Calculated properties

Crystal	Symmetry	Case	Theory	Remark	Result
bare Ru(0001)	-	reaction HfCp(NMe2)3 → Hf(C5H5)(NMe2)2* + NMe2* (HfCp(NMe2)3 = (cyclopentadienyl)tris(dimethylamido)hafnium) at a full inhibitor layer of hexanethiol (bound by HexSH → C6H13S* + ½ H2; 5.7 per nm²), less one molecule per cell,, 1.57 nm² cell, gas at 10 Pa	transition-state theory on optB88-vdW//r2SCAN+rVV10	not checked against measurements; a structure isn't fully relaxed; from a constrained structure, not a true saddle; the final products' energy is unknown; the inhibitors move aside, over an unknown barrier; with estimated vibrations	log10 of the net rate per site in s⁻¹, ignoring competing reactions (150 °C) -61.7; log10 of the net rate per site in s⁻¹, ignoring competing reactions (250 °C) -51.3; log10 of the net rate per site in s⁻¹, ignoring competing reactions (350 °C) -44.1
glassy InGaZnO4	-	O atom (bonded to 3 Ga; 3.88 Å from the defect) at an O vacancy (charge +2; the missing O was bonded to 1 In and 2 Zn; nearest metals In at 2.2 Å, Zn at 2.4 Å, Zn at 2.5 Å, Ga at 2.7 Å and Ga at 2.8 Å)	r2SCAN	such values missed their lab check; a learned potential made the glass	quadrupole coupling C_Q of ¹⁷O 5.29 MHz; field-gradient asymmetry η 0.30
Ar–As pair (neutral atoms, isolated)	-	state: lowest found, energy reference: free atoms	scalar-relativistic ωB97M-V	not checked against measurements	interaction energy (1.8 Å apart) 5.239 eV; interaction energy (2 Å apart) 3.003 eV; interaction energy (2.2 Å apart) 2.031 eV; interaction energy (2.4 Å apart) 1.432 eV; interaction energy (2.6 Å apart) 0.778 eV; interaction energy (2.8 Å apart) 0.409 eV
interstitial C near the interface of SiO2 with the ±c faces of 4H-SiC	-	0.5 Å deep in the 4H-SiC from interface 1, Si face (0001) in contact with SiO2, bonds to 2 C + 1 Si in charge state +2, to 1 C + 3 Si in charge state -2	r2SCAN	one site in one model; one charge is only metastable; a lower state of another sort isn't counted; its depth differs with its charge; the same calculation in HSE06 missed its lab check	transition level above valence band of 4H-SiC (-1/-2) 2.83 eV
rutile TiO2 with 1 Ti replaced by Al and 1 O by F in a supercell of 8 formula units	-	(110) film, +2% biaxial misfit strain, most stable of the configurations tested, P1 phase, ideal rutile frame with a ≤ b, mechanically clamped single domain at 0 K	PBEsol	the same calculation in r2SCAN+rVV10 missed its lab check; the cell is polar, so this may be a frozen ferroelectric's response; undoped rutile TiO2 comes out much too soft	permittivity between fields of ±1 MV/cm (normal to the film) 84.2; polarization induced by 1 MV/cm (normal to the film, in the stiffer sense) 5.68 μC/cm²; energy density stored at 1 MV/cm (normal to the film, in the stiffer sense) 2.71 J/cm³
hydroxylated m-ZrO2(-111) surface (4.5 bridging OH/nm²)	-	tricarbonyl(trimethylenemethane)ruthenium adsorbed on a full inhibitor layer of acetic acid (bound by AcOH + OH* → C2H3O2* + H2O; 4.5 per nm²), surface cell area 1.33 nm², p = 10 Pa	transition-state theory on optB88-vdW//r2SCAN+rVV10	not checked against measurements; with estimated vibrations	log10 of the equilibrium fractional coverage by the intact molecule, ignoring reactions (250 °C) -5.4
Cu	Fm-3m	C-P pair (interstitial C and P on Cu's site), 108-site supercell, 1.75 Å apart, sharing no host neighbours, C beside 4 Cu	r2SCAN	-	change in the relaxation volume on pairing -0.3 Å³; largest displacement of a host atom 0.10 Å; Bader charge of C -1.32 e; shortest C-Cu distance 1.97 Å; Bader charge of P 0.28 e; shortest P-Cu distance 2.27 Å
the gas-phase dissociative ionization e⁻ + Si(O)Me → SiO + CH3⁺ + 2 e⁻	-	-	B2GP-PLYP-D3(BJ)//ωB97X-D3(BJ)	not checked against measurements	thermochemical threshold energy at 0 K 10.69 eV
gas-phase dissociative ionization e⁻ + Ru(C2Me2)(CO)4 → Ru(CO)4 + MeC≡CMe⁺ + 2 e⁻	-	C2Me2: 2-butyne	ωB97M-V//ωB97X-D3(BJ)	not checked against measurements	thermochemical threshold energy at 0 K 10.32 eV
HCOOH on an initially clean (100) surface of MgO	-	molecular adsorption, coverage 0.71 nm⁻²	RPBE-D3//r2SCAN+rVV10	at best metastable, as a reacted form is lower in r2SCAN+rVV10	adsorption energy (negative if bound) -0.25 eV
solid Zn(C19H27N2)(Me) (C19H27N2 has SMILES c1ccc([N-]C2CCCCC2)c(=NC2CCCCC2)cc1)	-	crystalline molecular solid, P-1 symmetry, primitive-cell Z = 4	PBE0-D4//rev-vdW-DF2	the same calculation in rev-vdW-DF2 missed its lab check on differences between like compounds	static sublimation energy (no vibrations) 124.0 kJ/mol; sublimation enthalpy at 298 K (estimated as the static energy minus 2RT) 119.0 kJ/mol; D4 dispersion part of the static sublimation energy 145.4 kJ/mol
diffusion of the Si self-interstitial in bulk C54 TiSi2	-	-	PBEsol	the same calculation in r2SCAN missed its lab check	migration barrier 0.10 eV
amorphous Ga-Zn oxide (Ga:Zn = 1:5)	-	Zn atom (neighbours O at 1.94, 1.94 and 2.02 Å; nearest metal Zn at 2.72 Å; 1.81 Å from the defect) with the most spin in its sphere at an O vacancy (charge +1; the missing O was bonded to 4 Zn; nearest metals Zn at 1.8 Å, Zn at 2.0 Å, Zn at 2.2 Å, Zn at 2.7 Å and Zn at 3.6 Å)	LAK on r2SCAN geometries	not checked against measurements; a learned potential made the glass; the isotropic part lacks core polarization; this form is never the stable one in HSE06	isotropic ⁶⁷Zn hyperfine coupling 214 MHz; principal ⁶⁷Zn hyperfine value (smallest in size) 202 MHz; principal ⁶⁷Zn hyperfine value (middle in size) 205 MHz; principal ⁶⁷Zn hyperfine value (largest in size) 235 MHz
distorted cubic TaN(100) without adsorbates	-	O atom (bonded to H and C, and to Ta of the surface) of intact adsorbed EtOH, coverage 0.65 × 10¹⁴ cm⁻²	r2SCAN+rVV10	the thin slab distorts; the surface is metastable, as it has a lower form	bond length O-H 0.97 Å; bond length O-C 1.45 Å; bond length O-Ta (to the surface) 2.22 Å; height above the adsorbate-free surface's top heavy atom 1.6 Å
gas-phase dissociative ionization e⁻ + GaMe2(NCO) → GaMe2 + NCO⁺ + 2 e⁻	-	-	ωB97M-V//ωB97X-D3(BJ)	not checked against measurements	thermochemical threshold energy at 0 K 16.33 eV
diamond cubic silicon	No. 227	vacancy-nitrogen pair (V_Si–N_Si), μ_tot(q = +1) = 0 μB, μ_tot(q = 0) = 1 μB	DD-r2SCAN	such values missed their lab check	relaxation energy (charge +1, from the geometry of charge 0) 0.15 eV; Huang Rhys factor (charge +1, from the geometry of charge 0) 12; effective phonon energy (charge +1, along the +1/0 configuration coordinate) 12 meV; relaxation energy (charge 0, from the geometry of charge +1) 0.23 eV; Huang Rhys factor (charge 0, from the geometry of charge +1) 16; effective phonon energy (charge 0, along the +1/0 configuration coordinate) 14 meV
Si-N bond breaking by F⁻(aq) in SiBN modeled as a Si(NH2)3-NHBH2 cluster	-	3 extra explicit H2O, [etchant] = 1 M, associative pathway	DLPNO-CCSD(T)/CBS//B3LYP-D4 plus ωB97M-V/SMD solvation	this method missed its lab check	Gibbs energy of the reactant complex relative to the separated reactants (25 °C) 27.7 kJ/mol; Gibbs energy of the first transition state relative to the separated reactants (Si-F forms, 25 °C) 73.5 kJ/mol; Gibbs energy of the intermediate relative to the separated reactants (adduct, 25 °C) 39.5 kJ/mol; Gibbs energy of the second transition state relative to the separated reactants (Si-N breaks and H transfer, 25 °C) 119.8 kJ/mol; Gibbs energy of the product complex relative to the separated reactants (25 °C) -10.4 kJ/mol
LuCd2	No. 191	-	RPBE + Boltzmann transport	the same calculation in r2SCAN missed its lab check; the phonons aren't converged; the lattice has imaginary phonons at 295 K in one or more functionals	phonon-limited resistivity at 373 K (along a) 22.9 μΩ cm; phonon-limited resistivity at 373 K (along c) 18.0 μΩ cm; phonon-limited resistivity at 373 K (averaged over directions) 21.0 μΩ cm
reaction Mo(N(CH3)2)4(g) + 2/3 Si3H8(g) → MoSi2(s) + 4 HN(CH3)2(g) + 2/3 H2(g)	-	-	CCSD(T) with measured sublimation enthalpies and rev-vdW-DF2's formation energy of the solid	-	reaction enthalpy at 298 K -4.26 eV
polar orthorhombic (Pca21) Hf0.5Zr0.5O2 with Ba on 3.12% of the cation sites and compensating vacancies on 1.56% of the O sites	-	single-domain (111) epitaxial film at 0% in-plane biaxial strain, single Zr16Hf15BaO63 SQS, 1 ∥ long axis, 3 ∥ polarization defined relative to the fluorite phase	LDA	not checked against measurements	piezoelectric constant d33,f of a clamped film (along its normal) -2.26 pm/V
Cl on As's site in free-standing monolayer arsenene (buckled honeycomb)	-	-	HSE06	depends on the cell's size; the same atoms are lower as another defect; not checked against measurements	formation energy when neutral (from Cl2 gas and solid As) 0.71 eV; formation energy when neutral (with As from the monolayer itself and the rest from the elements) 0.68 eV
InCl3 over fluorinated c-In2O3(111) (bixbyite, 10.1 F per nm²)	-	molecular adsorption, coverage 0.56 nm⁻²	rev-vdW-DF2//r2SCAN+rVV10	not checked against measurements; one of several forms of this termination; counts from the monomer, though the vapour can be largely dimers; a bond of the surface opens	adsorption energy (negative if bound) -1.88 eV
ZnSe (zinc(II) selenide)	No. 216	manganese replacing zinc at the intrinsic stacking fault on the (111) plane, q = 0	r2SCAN	-	Bader charge of Mn (on the site nearest the fault plane) 1.14 e; distance from Mn to its nearest atom (on the site nearest the fault plane) 2.521 Å; Bader charge of Mn (far from the fault) 1.13 e; distance from Mn to its nearest atom (far from the fault) 2.516 Å; relaxation volume (far from the fault) 4.9 Å³
Al2NiSc	No. 63	-	RPBE	-	lattice constant a 4.0472 Å; lattice constant b 9.6235 Å; lattice constant c 6.7565 Å
reaction AlH(acac)* → Al(acac)* + H* on Al/Ir-terminated IrAl(110)	-	acac: acetylacetonate	RPBE//rev-vdW-DF2	a bond is so stretched that an adsorbate may be little more than its pieces	activation barrier from the adsorbed reactant 0.21 eV
hydrogen interstitial defect in amorphous In-Ga-Zn oxide of metal composition In:Ga:Zn = 2:1:1	-	-	HISS	a learned potential made the glass; not checked against measurements	standard deviation over sites of the lowest single-hop barrier (charge +1, the proton moves to another O) 0.31 eV
gas-phase dissociative ionization e⁻ + In(NEtMe)3 → In(NEtMe)2⁺ + NEtMe + 2 e⁻	-	-	B2GP-PLYP-D3(BJ)//ωB97X-D3(BJ)	not checked against measurements	thermochemical threshold energy at 0 K 8.34 eV
EtOH adsorbed on TiN(111), with a full layer of O in the places of the next N	-	molecular adsorption, coverage 1.08 nm⁻²	RPA@PBEsol//r2SCAN+rVV10	not checked against measurements; an idealized termination	adsorption energy (negative if bound) -0.39 eV
amorphous indium gallium zinc oxide with an atomic ratio of In:Ga:Zn = 2:1:2	-	Zn atom (bonded to 3 O; to 4 O without the defect; 2.58 Å from the defect) at an O vacancy (charge 0; the missing O was bonded to 2 In and 2 Zn; nearest metals In at 2.0 Å, In at 2.2 Å, Zn at 2.6 Å, Zn at 3.1 Å and In at 3.7 Å)	r2SCAN	not checked against measurements; a learned potential made the glass; it may ionize in a larger cell; with the core hole its sign may differ	initial-state Zn 1s binding-energy shift (relative to its element's mean in the defect-free film) 0.79 eV; initial-state Zn 1s binding-energy shift (relative to the same atom without the defect) 0.74 eV
normal-density amorphous SiO2 generated by bond switching	-	one CO2 molecule, in the ring of 8 Si and 8 O atoms forming one cell's bottleneck, centred 2.42 Å from the nearest atom of the undisturbed network, closest approach 2.63 Å (O to O)	r2SCAN on r2SCAN+rVV10 geometries	not checked against measurements; the glass is a bond-switching model	barrier to permeation (highest point of the easiest path through the glass, relative to the free gas) 0.39 eV; barrier to diffusion (highest point of the easiest path through the glass, relative to the lowest site) 0.63 eV
amorphous indium gallium zinc oxide with an atomic ratio of In:Ga:Zn = 1:3:6	-	Zn atom (bonded to 4 O and 1 H; to 4 O without the defect; 2.08 Å from the defect) at interstitial H (charge -1; as H on metal; nearest metals Ga at 1.6 Å, Zn at 2.1 Å, In at 2.7 Å, Zn at 3.2 Å and Ga at 3.3 Å)	LAK on r2SCAN geometries	such values missed their lab check; a learned potential made the glass; usually not the lowest form at this charge; includes a lasting rearrangement of the glass	quadrupole coupling C_Q of ⁶⁷Zn -23.6 MHz
Mo(HF)(NH)F* → Mo(NH)F* + HF* on the Mo/N-terminated β-Mo2N(001) surface	-	-	RPBE//rev-vdW-DF2	this method puts whole depositions too far uphill	reaction energy (each species adsorbed separately) 0.03 eV